[rVV10] Mo3S3Se2Te [P3m1]: K0 = 47 GPa
[MACE-MPA-0+D3(BJ) (machine-learned potential)] MgGeSb2O8 [C2/m]: K0 = 75 GPa
[PET-OMat-S (machine-learned potential)] Rh3PdGa2 [P-3m1]: K0 = 185 GPa
[N12] NaBaSeF [P4/nmm]: K0 = 38 GPa
[r2SCAN meta-GGA] BSi2Bi [I-42d]: K0 = 88 GPa
[PET-OMAD-S+D3(BJ) (machine-learned potential)] YAgZrS4 [Imma]: K0 = 77 GPa
[PET-OMat-S (machine-learned potential)] HfZrTi2Si4 [Pm]: K0 = 144 GPa
[WC] ScInS2 [R-3m]: K0 = 58 GPa
[PET-OMat-S (machine-learned potential)] TaAu4 [I4/m]: K0 = 159 GPa
[DFT (PBEsol)] W3MoC4 [Amm2]: K0 = 400 GPa
[Stillinger-Weber (force field)] Zn4CdS2Te3 [Cm]: K0 = 70 GPa
[r2SCAN meta-GGA] HfZr2TiO8 [Cmmm]: K0 = 223 GPa